Computed values

r2SCAN+rVV10 run on ThSnN [P4/nmm] finished: degree of current spin polarization (negative when minority-spin dominated) = 0.00 %, rms electron velocity at the Fermi level = 9.00 10⁵ m/s, ωp,min over all directions = 1.73 eV, product of bulk resistivity and electron mean free path = 23.4 10⁻¹⁶ Ω m², resistivity–mean free path product along the most favorable axis = 17.2 10⁻¹⁶ Ω m², ρλ along the worst axis = 85.6 10⁻¹⁶ Ω m²
HSE run on SnGe5Si4 [P2_1] finished: atomic volume = 23 Å^3/atom